Calculated properties

When one impact of a neutral 50 eV Ar atom on Si(100)-(2×1), with one Cl on each dimer atom (incident along the normal, on a line that passes 1.91 Å from Si 1.2 Å below the top and 0.14 Å from Si 2.5 Å below the top, slab at 0 K, at the moment of the greatest force on the projectile) is calculated with r2SCAN molecular dynamics (remark: one trajectory, not a mean), the force on the bombarding species is 70.7 eV/Å, the internuclear distance between the projectile and the closest Si atom is 1.38 Å and the projectile KE is 16.27 eV.